Computed values

crystal  space group  theory  remark  result
VSi2C3  P3m1  GGA-PBEsol  doubtful: it includes the strain energy of another functional's geometry  E_form -0.1 eV/atom
NbVLi2O6  R3  SevenNet-0 (machine-learned potential)  without LO-TO splitting  highest optical phonon frequency at Γ 809 1/cm